{"formula": "Ag2CdSnS4", "sg": "Pc", "xc": "r2SCAN+rVV10", "shear modulus of elasticity [GPa]": 13, "elastic modulus (E) [GPa]": 35}